Calculated properties

According to r²SCAN+rVV10, an inhibitor layer of aniline (bound by aniline + OH* → C6H6N* + H2O) on hydroxylated monoclinic HfO2(-111), with 2.3 terminal OH and 2.3 bridging OH per nm² (1.31 nm² cell, 0.8 molecules per nm²) has a mean interatomic distance of the N-Hf bonds to the surface of 2.14 angstrom, a mean qB of the largest adsorbed fragment of each molecule of -0.61 e and a change in the cell's dipole moment from the uninhibited surface (positive if its positive end points outward) of 0.15 e Å.